Computed values

[MS-PBEl] LiScSi2O6 clinopyroxene(001) surface (No. 15), 7.5 Å film: VBM depth below vacuum = 5.81 eV
[BLYP] C1 K1 N1 O1(11-20) surface (No. 160), 12.5 Å film: VBM depth below vacuum = 5.30 eV
[HSE06] Ga4NP2As (P3m1), (11-20) surface, 3.7 Å film: VBM depth below vacuum = 6.17 eV
[HSE06] Ge (P42/mnm), (101) surface, 9.7 Å film, hydrogen-capped: VBM depth below vacuum = 5.38 eV
[r2SCAN] At1 Ba1 H1(100) surface (No. 129), 9.4 Å film: VBM depth below vacuum = 4.79 eV
[r2SCAN] Cs2CaCdI6 (P-3m1), (10-10) surface, 7.1 Å film: VBM depth below vacuum = 5.74 eV
[LDA] As1 In6 P5(100) surface (No. 5), 12.5 Å film: VBM depth below vacuum = 5.28 eV
[HISS] In8Te2Se3S3, sheet (remark: doubtful): VBM depth below vacuum = 6.26 eV
[N12] Bi1 P1 Sr2 Zn1(010) surface (No. 11), 4.5 Å film: VBM depth below vacuum = 3.74 eV
[HSE06] Bi1 Cu1 O3, film with its surfaces parallel to the (001) planes, about 13 Å thick (on the ordered crystal's own axes): VBM depth below vacuum = 6.19 eV
[PBEsol] Pb3 S1 Se1 Te1(100) surface (No. 12), 19.5 Å film: VBM depth below vacuum = 4.43 eV
[r2SCAN+rVV10] FeIn2Se4 (I-42m), (101) surface, 10.3 Å film: VBM depth below vacuum = 5.18 eV